At the SevenNet-l3i5+D3(BJ) (machine-learned potential) level, AlInGa2O6 (Cm) shows a formation energy from the elements of -2.03 eV atom⁻¹. At the PET-MAD-S 1.6 (machine-learned potential) level, Cs4Li4PoTe3 (I4mm) shows a formation energy from the elements of -1.25 eV atom⁻¹. According to SevenNet-l3i5 (machine-learned potential), ZrSnO4 (I-4m2) has a formation energy from the elements of -2.43 eV atom⁻¹. According to DFT-r2SCAN, HfRu3B (Pm-3m) has a formation energy from the elements of -0.52 eV atom⁻¹. At the DFT (LDA) level, NaTlCaS2 (C2/m) shows a formation energy from the elements of -1.36 eV atom⁻¹. According to DFT (LDA), AlSc4InN6 (P3m1) (remark: doubtful: it includes the strain energy of another functional's geometry) has a formation energy from the elements of -1.82 eV atom⁻¹. At the DFT-PBEsol level, BaLaBS4 (C2/m) shows a formation energy from the elements of -1.62 eV atom⁻¹. According to BLYP, HfWSi2C4 (P3m1) has a formation energy from the elements of -0.05 eV atom⁻¹.